Computed values

Task: estimate the r2SCAN on r2SCAN+rVV10 geometries result for an unsupported (111) nanosheet comprising 3 cationic layers of m-ZrO2 (P21/c) (2 F in place of one O, substitution density 4 per 49 Å² on each surface) (remark: not checked against measurements).
Answer: surface energy γ (mean of both faces, relative to the crystal and free HF and H2O at 0 K) -0.9 J m⁻², formation energy relative to bulk monoclinic P21/c and gas-phase HF and H2O at 0 K -484.6 meV per cation, formation energy of the F-substituted slab from the clean slab and HF with loss of H2O, per O replaced by 2 F (negative if favourable) -1.747 eV and magnitude of the vacuum-level offset between the two faces 0.00 eV

Task: estimate the r2SCAN+rVV10 result for an antipolar o-HfO2 (100) film (Pbca, freestanding, 6 cation layers thick) (indexed with a = 10.0 Å, b = 5.2 Å, c = 5.0 Å, coverage of 3 H2O per 26 Å² on each surface) (remark: this method missed its lab check).
Answer: surface energy γ (mean of both faces, relative to the crystal and free H2O at 0 K) -0.5 J m⁻² and reaction energy per H2O taken up by the bare film (negative if exothermic) -1.570 eV

Task: estimate the r2SCAN on r2SCAN+rVV10 geometries result for a slab model of the orthorhombic Pca21 Hf0.5Zr0.5O2 (010) surface (free-standing, 4 cation layers) (both faces modified, each with 2 × (2 F replacing one O) per 27 Å² cell, Hf and Zr occupying alternate planes, polar along c) (remark: not checked against measurements; it may have no barrier to the lower form; only metastable).
Answer: surface energy γ (mean of both faces, relative to the crystal and free HF and H2O at 0 K) -1.0 J m⁻², formation energy relative to bulk monoclinic P21/c and gas-phase HF and H2O at 0 K -375.1 meV per cation, formation energy of the F-substituted slab from the clean slab and HF with loss of H2O, per O replaced by 2 F (negative if favourable) -2.471 eV and magnitude of the vacuum-level offset between the two faces 2.10 eV